{"formula": "TiZrCa₂O₆", "sg": "P4/mmm", "xc": "DFT-PBEsol", "volumetric mass density [g cm⁻³]": 4.148, "mean distance to the closest neighbouring atom [angstrom]": 2.103, "cell length a [angstrom]": 3.992, "unit-cell parameter c [angstrom]": 7.918, "⟨d⟩ from the Ca site to its 12 NNs [angstrom]": 2.817}